Formula; Symmetry; System; Functional; Remark; Result
monoclinic SnHgAg2Se4; Pc; -; r2SCAN+rVV10; -; formation energy -0.27 eV per atom
rhombohedral TcNiO3; R-3; -; DFT-r2SCAN; the magnetic order is undecided; "largest atomic moment 1.55 μB; magnetisation 0.00 T; lead of parallel spins over the best other order -217 meV per magnetic atom"
half-Heusler NiVSb; -; transition: Curie; r2SCAN linear response, Monte Carlo; -; Curie temperature by linear response 708 K
monoclinic TiAlBO5; P21; -; DFT-r2SCAN; -; "shear modulus 121 GPa; Young's modulus 305 GPa"
KLiF2; C2/c; -; DFT-HSE06; -; "calculated least direct gap 8.43 eV; density 2.29 g/cm³; energy above competing phases 51 meV/atom"
monoclinic V4NaO8; P21/c; -; r2SCAN+U; -; calculated band gap 0.63 eV
monoclinic LaNaCs2P2; P21/m; -; DFT-r2SCAN; -; magnetic moment 0.00 μB per atom
tetragonal PtCr3N; P-4m2; -; r2SCAN+rVV10; the magnetic order is undecided; "largest atomic moment 2.43 μB; magnetisation 0.00 T; size of the spin polarisation at Fermi level 0.0 %; lead of parallel spins over the best other order -353 meV per magnetic atom"
tetragonal InSr2O3Br; P4/nmm; -; r2SCAN+rVV10; -; volume 18.1 Å³ per atom
LiV2F6; P42/mnm; element: Li; r2SCAN+U; -; energy above rivals once emptied of Li 41 meV per atom
tetragonal Cd4CsAs3; P4/mmm; -; DFT-r2SCAN; -; bulk modulus 30 GPa
monoclinic lutetium tantalate; P21; compare: structure; PBEsol against the same structure; -; energy in PBEsol above the lower structure in its try's report 44 meV per atom